## Mg2HgZn2Te5 (R3m), +4.5% shear strain between [0001] and [11-20]
r2SCAN results
calculated band gap: 1.0 eV